DFT results

With DFT (PBE), we obtain for Cd2ZnSe2Te in Imm2 a density of 5.370 g/cm^3, an average distance from each atom to its closest neighbor of 2.636 Å, a length of lattice vector a of 4.354 Å, a lattice parameter b of 4.388 Å, a c lattice constant of 18.64 Å and an average distance between Se and its 4 nearest neighbours of 2.653 Å.
With DFT-LDA, we obtain for TaWN in R-3m (4 + 4 superlattice) a density of 17.08 g/cm^3, an average distance from each atom to its closest neighbor of 2.147 Å, a length of lattice vector a of 2.906 Å, a c lattice constant of 60.41 Å, an average distance between Ta and its 3 nearest neighbours of 2.152 Å and an average distance between W and its 3 nearest neighbours of 2.145 Å.